Task: estimate the DFT-r2SCAN result for beta-Ti3Au [Pm-3n].
Answer: a 5.083 Å
As measured, it has a = 5.094 Å (A15).

Q: What does r2SCAN+rVV10 give for Mo_Hg in cinnabar-type mercury(II) selenide [P3₂21, no. 154] (1 in 12)?
A: The a is 4.178 Å, the cell length c is 9.920 Å, the average bond length at the dopant site (2 nearest neighbors) is 2.592 Å and the volumetric strain based on volume per atom is -2.866 %.